Task: estimate the MACE-MPA-0 (machine-learned potential) result for CuY₃N₂S₂ in P4̄m2.
Answer: wavenumber of the lowest-lying optical phonon at the Brillouin zone centre (negative if imaginary) 38.54 cm-1

Q: What does rVV10 give for beta-TiBr₃ (external pressure of 3 GPa)?
A: The wavenumber of the lowest-lying optical phonon at the Brillouin zone centre (negative if imaginary) is 77.62 cm-1.